DFT results

We ran DFT (r2SCAN) on ordered In0.75Al0.25As0.75Sb0.25 (Pmm2, no. 25) and found that its volume per atom is 28.6 Å³/atom. We ran v2-sregTM on GeP (R3m, no. 160) and found that its average DOS within approximately ±0.2 eV of the Fermi level is 0.022 states/eV per atom. When Zr2Hf (I4/mmm, no. 139) is calculated with hybrid DFT (HSE06), the average DOS within approximately ±0.2 eV of the Fermi level is 1.139 states/eV per atom and the average electron speed at the Fermi level is 4.180 10⁵ m/s. We ran MACE-MPA-0 (machine-learned potential) on TiAs (P-6m2) (remark: without LO-TO splitting) and found that its highest phonon wavenumber at q = 0 (without LO–TO splitting) is 205 1/cm. When RbSbF6 (Fm-3m, no. 225) is calculated with DFT-PBEsol (remark: without LO-TO splitting), the highest phonon wavenumber at q = 0 (without LO–TO splitting) is 639 1/cm. When ordered Hg0.25Mg0.75S (R3m, no. 160) is calculated with PET-MAD-S 1.6+D3(BJ) (machine-learned potential), the bulk modulus K is 59 GPa. When ordered InP0.6As0.4 (C2, no. 5) is calculated with MACE-MPA-0 (machine-learned potential), the bulk modulus K is 63 GPa. When CsKRb2Te2 (P-3m1) is calculated with PET-OMAD-S+D3(BJ) (machine-learned potential), the formation energy from the elements is -1.03 eV atom⁻¹. When AlAuZr (P63/mmc, no. 194) (uniaxial strain ∥ [11-20]: +1.5%) is calculated with BEEF-vdW, the average DOS within approximately ±0.2 eV of the Fermi level is 0.849 states/eV per atom, the strain energy per atom is 1.868 meV atom⁻¹ and the uniaxial normal stress (compression negative) is 2.395 GPa. We ran DFT-PBEsol on HgCdBeTe3 (Cm, no. 8) (remark: doubtful) and found that its static dielectric constant κ is 14.3. When Zn3S2Se (Imm2, no. 44) is calculated with HISS, the calculated smallest direct gap is 3.423 eV. We ran DFT-PBEsol on alpha-Al4SiC4 (under biaxial strain of +1.5% in the (0001) plane) (remark: without LO-TO splitting) and found that its highest phonon wavenumber at q = 0 (without LO–TO splitting) is 892 1/cm. We ran DFT-PBEsol on CaCuAl (P-62m) and found that its bulk modulus K is 62 GPa. We ran DFT-PBEsol on VHfGe (P4/nmm, no. 129) and found that its average DOS within approximately ±0.2 eV of the Fermi level is 0.417 states/eV per atom, its intraband plasma frequency ω_p (isotropic average) is 3.747 eV, its Drude plasma frequency for light polarized in the basal plane is 4.190 eV, its ω_p ∥ c is 2.649 eV, its direction-averaged ρλ is 16.86 10⁻¹⁶ Ω m² and its ab-plane ρ × λ is 13.60 10⁻¹⁶ Ω m². When PbSn2SSeTe (I4mm, no. 107) is calculated with DFT-PBEsol, the volume per atom is 27.7 Å³/atom. We ran PET-OMAD-S (machine-learned potential) on Cu3Au-type Cu3Pt (+3% strain along [110], no Poisson relaxation) and found that its strain energy per atom is 8.870 meV atom⁻¹ and its uniaxial normal stress (compression negative) is 7.077 GPa. We ran DFT-PBEsol on YNiZn4 (P-6m2) and found that its ab-plane ρ × λ is 13.31 10⁻¹⁶ Ω m², its c-axis resistivity scaling figure of merit (ρ_0λ) is 10.05 10⁻¹⁶ Ω m², its isotropic Poisson ratio (VRH) is 0.278, its longitudinal wave speed c_L in a polycrystal is 4.976 km s⁻¹, its transverse sound velocity v_t of the polycrystalline aggregate is 2.758 km s⁻¹ and its Θ_D (elastic) is 367.2 K. We ran DFT (LDA) on BeLiAs (P4/nmm, no. 129) (+3% equibiaxial strain in (100), other strain components zero) and found that its calculated smallest direct gap is 1.090 eV. When HfTa3Pd2Si4 (Cm) is calculated with BEEF-vdW, the volume per atom is 15.6 Å³/atom. We ran LAK on AlSiO3 (P-31m, no. 162) and found that its volume per atom is 10.8 Å³/atom. When Ba2CaRuO6 (I4/m) is calculated with hybrid DFT (HSE06) (remark: not the ground state), the formation energy from the elements is -2.18 eV atom⁻¹. When Ra2Ba4As3I3 (P-1, no. 2) is calculated with hybrid DFT (HSE06), the mean interatomic distance between barium and its 3 nearest neighbouring atoms is 3.271 angstrom. When ordered In0.25Ga0.75P0.5As0.5 (P3m1, no. 156) is calculated with DFT (r2SCAN), the lowest zone-center optical phonon frequency (negative if imaginary) is 48.75 1/cm. We ran DFT (LDA) on ordered Ga0.6In0.4Bi (I-4m2, no. 119) and found that its lowest zone-center optical phonon frequency (negative if imaginary) is 24.17 1/cm. When Zn3CaS2Se2 (Amm2, no. 38) is calculated with DFT (LDA), the hole effective mass (harmonic mean over directions) is 0.407 m_0. We ran DFT (r2SCAN) on BeHgZnS3 (Imm2) (-1.5% biaxial strain in the (100) plane) and found that its volume per atom is 19.2 Å³/atom. When Al3Cu3Ir2 (P-62m, no. 189) is calculated with revTPSS, the formation energy from the elements is -0.39 eV atom⁻¹. When IrRuMoMg (F-43m, no. 216) is calculated with DFT (r2SCAN) (remark: without LO-TO splitting), the highest phonon wavenumber at q = 0 (without LO–TO splitting) is 340 1/cm. When half-Heusler GaPtTa (uniaxial strain ∥ [110]: -2%) is calculated with DFT (r2SCAN), the ρ is 13.66 g/cc, the mean NN distance is 2.592 angstrom, the minimum first-shell coordination distance d_min of Pt is 2.592 angstrom, the longest Pt bond length in the first coordination shell is 2.610 angstrom and the average Poisson strain is 0.663 %. We ran CHGNet 0.3.0 (machine-learned potential) on Cu3Ir4 (R3, no. 146) and found that its lowest zone-center optical phonon frequency (negative if imaginary) is 30.58 1/cm. We ran DFT-PBEsol on Mg2Cd3Se3Te2 (R3m) (-1.2% uniaxial strain along [0001]) and found that its volume per atom is 29.6 Å³/atom. When LiRbSO4 (F-43m, no. 216) (at the lattice parameters of CsLiSO4) is calculated with HSE06+BSE, the binding energy E_bind of the lowest momentum-direct exciton is 1.439 eV and the refractive index at λ = 589 nm from the Bethe–Salpeter equation is 1.541.